Simulation summary

* SnHfSr2O6 (space group #14), holes: HSE06 + spin-orbit coupling maximum power factor per unit relaxation time (PF/τ) at 300 K 25 ×10¹⁰ W/(m K² s), maximum power factor per unit relaxation time (PF/τ) at 600 K 38 ×10¹⁰ W/(m K² s), maximum power factor per unit relaxation time (PF/τ) at 900 K 43 ×10¹⁰ W/(m K² s)